Crystal & Symmetry & Theory & Stiffness matrix element C44 [GPa] & Poisson's ratio (Voigt–Reuss–Hill average) & Polycrystalline longitudinal sound velocity [km s⁻¹] & Polycrystalline transverse sound velocity [km s⁻¹] & θ$_D$ from the mean sound velocity [K] \\
\hline
cubic MgZrPd$_2$ & No. 225 & LDA & 54.51 & 0.375 & 4.930 & 2.204 & 290.5 \\
tetragonal AgAlGeS$_4$ & No. 82 & PET-OMAD-S+D3(BJ) (machine-learned potential) & 28.32 & 0.301 & 4.327 & 2.308 & 279.3 \\